First-principles data

crystal, space group, system, functional, remark, result
O vacancy near the interface of Hf0.5Zr0.5O2/SiO2 on Si(001), -, "4.6 Å into the amorphous Hf0.5Zr0.5O2 from interface 2, the first interface of SiO2 with Hf0.5Zr0.5O2, at a site bonded to 2 Hf + 1 Zr", HSE, one site in one model; one charge is only metastable; the glass itself may hold the carrier; not converged with the cell's size; a lower structure may be missing; this method missed its lab check; includes rebonding, mass-weighted displacement ΔQ between charge states +2 and +1 7.4 amu^½ Å
H interstitial near the amorphous HfO2/amorphous In2O3 interface, -, "z = 0.6 Å into a-In2O3 (z = 0 at interface 1), nearest bonded atoms 1 O at q = +1, 2 Hf and 1 In at q = -1", HSE, one site in one model; a metastable level; this method missed its lab check; includes rebonding, mass-weighted displacement ΔQ between charge states 0 and -1 20.6 amu^½ Å
cubic Y2O3, -, "Zr-for-Y substitution, at the Y site with 6 O neighbors (average distance 2.28 Å), spin moment 1 μB in the 0 charge state and 0 μB in the -1 charge state, with the 0 charge state in a metastable structure", HISS, -, "mass-weighted displacement ΔQ between charge states 0 and -1 3.16 amu^½ Å; max. atomic displacement, 0/-1 0.30 Å"
an O vacancy near the interface of Al2SiO5 on GaN(0001), -, "1.1 Å into the amorphous Al2SiO5 from interface 2, the N face, (000-1), of GaN against Al2SiO5, at a site bonded to 2 Al + 1 Si", HSE, one site in one model; a lower structure may be missing; this method missed its lab check; includes rebonding, mass-weighted displacement ΔQ between charge states +2 and 0 9.2 amu^½ Å
alpha-Al2O3, R-3c, "C on O's site, net spin 1 μB at charge +5 and 0 μB at charge +4, in a metastable form at charge +4", HISS, it has rearranged away from the named sites; one charge is never the lowest (negative U); the same atoms are lower as another defect; an unsure charge correction, "mass-weighted displacement ΔQ between charge states +5 and +4 2.52 amu^½ Å; max. atomic displacement, +5/+4 0.29 Å"
monoclinic ZrO2, -, "Sr-for-Zr substitution, N↑ − N↓ equivalent to 1 μB at q = -1 and 0 μB at q = -2", DD-r²SCAN, one charge is never the lowest (negative U), "mass-weighted displacement ΔQ between charge states -1 and -2 2.93 amu^½ Å; max. atomic displacement, -1/-2 0.29 Å"
bixbyite In2O3, -, "interstitial O paired with H at an interstitial site, total spin moment of 1 μB in the +2 charge state and 0 μB in the +1 charge state, with a metastable structure in the +1 charge state", HISS, the pair isn't bound at some charges, "mass-weighted displacement ΔQ between charge states +2 and +1 3.00 amu^½ Å; max. atomic displacement, +2/+1 0.34 Å"
rutile TiO2, P42/mnm, "Ru-for-Ti substitution, N↑ − N↓ equivalent to 1 μB at q = -1 and 0 μB at q = -2", HISS, depends on the cell's size, "mass-weighted displacement ΔQ between charge states -1 and -2 1.04 amu^½ Å; max. atomic displacement, -1/-2 0.06 Å"
O interstitial near the amorphous Al2O3/monolayer MoS2 interface, -, "0.4 Å into the monolayer MoS2 from interface 1, bonded to 1 S at charge 0, bonded to 2 Al + 1 H at charge -2", HSE06+D3(BJ), one site in one model; one charge is only metastable; includes a wider rearrangement of the stack; the defect moves or rebonds away from this site; not converged with the cell's size; its depth differs with its charge; this method missed its lab check; includes rebonding, mass-weighted displacement ΔQ between charge states 0 and -1 9.7 amu^½ Å
wurtzite GaN, P63mc, "Ga vacancy paired with a Cd-for-Ga substitution, total spin moment of 0 μB in the 0 charge state and 1 μB in the -1 charge state, with a metastable structure in the -1 charge state", DD-r²SCAN, the same atoms are lower as another defect, "mass-weighted displacement ΔQ between charge states 0 and -1 2.94 amu^½ Å; max. atomic displacement, 0/-1 0.20 Å"
α-quartz SiO2, P3221, "Li at an interstitial site paired with a N-for-O substitution, total spin moment of 1 μB in the -1 charge state and 0 μB in the -2 charge state, with a metastable structure in the -1 charge state", r²SCAN, one charge is never the lowest (negative U); the pair isn't bound at some charges, "mass-weighted displacement ΔQ between charge states -1 and -2 10.52 amu^½ Å; max. atomic displacement, -1/-2 1.27 Å"
wurtzite ZnO, -, "O vacancy paired with an In-for-Zn substitution, total spin moment of 0 μB in the +3 charge state and 1 μB in the +2 charge state, with a metastable structure in the +3 charge state", HISS, one charge is never the lowest (negative U); the pair isn't bound at some charges, "mass-weighted displacement ΔQ between charge states +3 and +2 8.14 amu^½ Å; max. atomic displacement, +3/+2 0.69 Å"
4H-SiC, P63mc, "C vacancy paired with a Ge-for-Si substitution, hk configuration, Si(h) and C(k) sites, total magnetic moment 1 μ_B for q = -1 and 0 μ_B for q = -2", DD-r²SCAN, -, "mass-weighted displacement ΔQ between charge states -1 and -2 2.77 amu^½ Å; max. atomic displacement, -1/-2 0.37 Å"
cubic diamond (C), -, "vacancy paired with As on a lattice site, N↑ − N↓ equivalent to 2 μB at q = +1 and 1 μB at q = 0", HSE, -, "mass-weighted displacement ΔQ between charge states +1 and 0 0.25 amu^½ Å; max. atomic displacement, +1/0 0.03 Å"
diamond cubic Si, Fd-3m, "N on Si's site next to interstitial Ni, net spin 1 μB at charge 0 and 0 μB at charge -1", DD-r²SCAN, -, "mass-weighted displacement ΔQ between charge states 0 and -1 1.66 amu^½ Å; max. atomic displacement, 0/-1 0.11 Å"
interstitial H near the interface of pseudomorphic Al0.25Ga0.75As on GaAs(001), -, "0.1 Å into the GaAs from interface 1, bonded to 1 As + 1 Ga at charge +1, bonded to 1 Ga at charge -1", HSE, one site in one model; a metastable level; this method missed its lab check; includes rebonding, mass-weighted displacement ΔQ between charge states 0 and -1 9.9 amu^½ Å